First-principles data

W-substituted SnO$_2$ (P42/mnm, Sn-site dopant fraction x = 6.25%, N_W = 1.7×10²¹ cm⁻³), neutral dopants in a periodic supercell, undoped r2SCAN lattice parameters, without SOC; r2SCAN (remark: not checked against measurements; dopant states pin the Fermi level, so the carrier count is an estimate); mean energy of the second-lowest majority-spin W d level in the conduction band (above the valence band edge): 3.59 eV; bottom of the second-lowest majority-spin W d level in the conduction band (above the valence band edge): 3.52 eV; top of the second-lowest majority-spin W d level in the conduction band (above the valence band edge): 3.63 eV; filling of the second-lowest majority-spin W d level in the conduction band: 0.0 %; share on W of the second-lowest majority-spin W d level in the conduction band: 69 %